With transition-state theory on r2SCAN+rVV10, we obtain for the reaction [C2H5S]* + Ru(tmm)(CO)3 → [C2H5S]Ru(tmm)(CO)2* + CO (Ru(tmm)(CO)3 = tricarbonyl(trimethylenemethane)ruthenium) at a full inhibitor layer of ethanethiol (bound by EtSH → C2H5S* + ½ H2; 6.1 per nm²), less one molecule per cell, on pristine Cu(111) (cell footprint 1.48 nm², gas pressure set to 10 Pa) (remark: not checked against measurements; from a constrained structure, not a true saddle; with estimated vibrations) an Arrhenius activation energy of the reaction from the adsorbed state at 250 °C of 1.94 eV, a log₁₀ of the Arrhenius prefactor for the surface reaction starting from the adsorbed state, in s⁻¹, at 250 °C of 13.0, a log10 of the rate constant from the adsorbed state in s⁻¹ at 250 °C of -5.7, a log10 of the rate constant of the reverse reaction in s⁻¹ at 250 °C of 6.9 and a log10 of the reactive sticking coefficient at 250 °C of -19.3.

With rev-vdW-DF2, we obtain for ring-opening reaction of cyclo[CCCH2CH2CH(O)CH]* to adsorbed CCH2CH2CH(O)CHC over Ru(0001) (remark: not checked against measurements) a surface reaction energy ΔE, each adsorbate in its own cell of -0.93 eV.

With r2SCAN+rVV10, we obtain for a C atom (bonded to O and W; one of 5 alike) of intact adsorbed W(CO)6 on bare amorphous InGaZnO4 (coverage 0.86 per nm²) (remark: one small patch, and a learned potential made the glass; a bond of the surface opens) a d_C-O of 1.14 Å, a d_C-W of 2.03 Å and a height along the surface normal, measured from the adsorbate-free slab's topmost heavy atom of 2.0 Å.

With PBE0-D3(BJ)//ωB97X-D3(BJ), we obtain for gaseous SiMeCl3 (name: trichloro(methyl)silane) (remark: this method's mean absolute error is over its lab check's limit) an adiabatic electron affinity (EA_a) of 0.35 eV.

Calculations on a regular Si-N bond near the interface of Si3N4 on Si(001) (0.5 Å into the Si from interface 1, total charge 0, reaction: Si-N + H2O → Si-OH + H-N) with RPBE (remark: one path at one site in one model; the start is hardly a minimum; not checked against measurements) yield an E_a (forward) of 0.02 eV and a ΔE_rxn of -0.49 eV.

With r2SCAN+rVV10, we obtain for a free-standing (110) film of 8 cation layers cut from monoclinic (P21/c) HfO2 (with 3 H2O taken up on each face per 38 Å² cell) (remark: not checked against measurements; sensitive to the arrangement of H; the k-mesh can miss a band edge) an electron affinity from the bulk CBM, averaged over both surfaces of 1.57 eV.

Calculations on polar orthorhombic (Pca21) ZrO2 with Mg on 3.12% of the cation sites and compensating vacancies on 1.56% of the O sites (stress-free, one quasi-random Zr31MgO63 cell, lowest unconstrained path found for polarization reversal in 32 formula units) with HSE06 on r2SCAN+rVV10 geometries (remark: not checked against measurements) yield a ferroelectric switching barrier of 28.8 meV per formula unit.

Calculations on Rh_2 on single-layer MoS2 (best structure from the search, no reaction with the substrate) with r2SCAN+rVV10 (remark: this method missed its lab check) yield an E_b/n relative to isolated adatoms (positive = attractive) of 0.33 eV, a dissociation energy for loss of one atom as an isolated adatom of 0.67 eV, an E_f/atom, referenced to the bulk metal of 2.48 eV and an average energy per atom needed to remove all atoms of the cluster from the surface to vacuum as free atoms of 3.31 eV.